Relaxed structures from a DFT study of the reaction O-AlMeCl* + H2O2 → O-AlCl(OOH)* + CH4 (co-reactant's ligand exchange; following O-H* + AlMe2Cl → O-AlMeCl* + CH4; the grafted Al is bonded to one O and one OH of the surface) on α-cristobalite SiO2(101) with 4.9 single silanols per nm²

They can include metastable forms, forms that only their symmetry keeps from distorting, and reference structures, such as a clean host or a free molecule. Many lattices were held, and may come from another functional. Learned potentials proposed many of the starting structures, and made any amorphous part.

A slab (1 Al, 1 Cl, 16 H, 66 O and 32 Si atoms), relaxed in r2SCAN+rVV10 with the first 40 atoms held:
116
Lattice="12.8567 0 0 -2.0524 12.6918 0 0 0 25" pbc="T T F"
H 7.08 2.814 6
H 3.353 5.987 6
H -0.375 9.16 6
H 8.755 12.333 6
H 1.73 0.184 6.474
H 10.859 3.357 6.474
H 7.132 6.53 6.474
H 3.405 9.703 6.474
O 5.86 1.102 7.332
O 2.133 4.275 7.332
O 11.262 7.448 7.332
O 7.535 10.621 7.332
Si 6.589 2.542 7.355
Si 2.862 5.715 7.355
Si -0.866 8.888 7.355
Si 8.264 12.061 7.355
Si 2.254 0.295 7.843
O 9.267 0.518 7.774
Si 11.383 3.467 7.843
O 5.539 3.691 7.774
Si 7.656 6.64 7.843
O 1.812 6.864 7.774
Si 3.929 9.813 7.843
O 10.941 10.037 7.774
O 0 2.816 7.898
O 9.129 5.989 7.898
O 5.402 9.162 7.898
O 1.675 12.335 7.898
Si 5.232 0.017 8.345
O 2.383 1.84 8.29
Si 1.505 3.19 8.345
O 11.512 5.013 8.29
Si 10.634 6.363 8.345
O 7.785 8.186 8.29
Si 6.907 9.536 8.345
O 4.058 11.358 8.29
O 7.806 2.577 8.414
O 4.078 5.75 8.414
O 0.351 8.923 8.414
O 9.481 12.096 8.414
Si 9.103 1.718 8.85
Si 5.378 4.894 8.85
Si 10.774 11.239 8.848
O 10.41 2.671 8.866
O 6.683 5.845 8.869
Si 1.649 8.069 8.861
O 2.959 9.014 8.865
O -0.773 12.19 8.868
O 5.317 0.655 9.823
O 1.554 3.786 9.848
O 10.658 6.987 9.834
O 6.932 10.157 9.833
O 8.889 1.131 10.336
O 5.164 4.323 10.349
O 10.515 10.677 10.336
O 1.439 7.545 10.378
O 1.896 11.531 11.124
Si 4.676 0.274 11.244
O 0.091 2.101 11.25
Si 0.896 3.5 11.289
O 9.285 5.276 11.268
Si 10.035 6.711 11.297
O 5.56 8.44 11.278
Si 6.33 9.868 11.299
O 3.585 1.429 11.598
O -0.088 4.711 11.665
O 9.004 7.89 11.677
O 5.291 11.045 11.682
Si 11.09 10.816 11.84
Si 9.41 1.3 11.859
Si 5.699 4.474 11.87
Si 1.944 7.703 11.914
O -0.285 10.192 11.879
O 10.876 0.64 12.02
O 7.173 3.854 12.025
O 3.425 7.08 12.054
Si 12.402 1.039 12.35
O 9.556 2.856 12.266
Si 1.21 10.632 12.306
O -1.644 12.369 12.3
O 5.788 0.334 12.412
O 2.078 3.437 12.418
Si 8.707 4.23 12.368
O 5.749 6.008 12.356
O 11.22 6.712 12.397
Si 4.965 7.422 12.397
O 2.036 9.241 12.417
O 7.511 9.895 12.396
Si 3.43 2.607 12.661
O 8.378 0.527 12.828
O 4.686 3.589 12.798
Si -0.325 5.857 12.791
Si 8.825 9.043 12.812
O 10.119 10.011 12.839
Si 5.079 12.188 12.809
O 0.941 6.856 12.86
O 1.224 11.52 13.629
O -0.264 1.781 13.793
O 8.767 4.863 13.856
O 5.213 8.032 13.882
O 3.228 1.783 14.135
H 4.94 8.94 14.073
O -0.612 5.141 14.222
H 9.614 5.165 14.202
O 4.869 11.46 14.234
H -0.487 4.185 14.26
O 8.667 8.427 14.296
H -0.024 1.225 14.548
H 7.819 8.022 14.507
H 2.642 2.244 14.757
H 4.281 11.924 14.862
Al 1.311 12.667 14.871
O 4.932 0.132 15.681
Cl 1.615 0.291 16.088
O 2.346 11.531 16.238
H 2.182 11.782 17.16
